Computed values

| Formula | System | Method | Remark | Transition-state energy relative to that on the clean surface, both referenced to the gas phase [eV] |
|---|---|---|---|---|
| the reaction Si3H8* → SiH3SiH2* + SiH3* on Co/Si-terminated CoSi(100) precovered with 1.3 iPr-amd per nm² | 1.56 nm² cell, iPr-amd: N,N'-diisopropylacetamidinate | optB88-vdW//rev-vdW-DF2 | the same calculation in rev-vdW-DF2 missed its lab check on clean surfaces' barriers; the clean surface's cell may differ in width | 0.21 |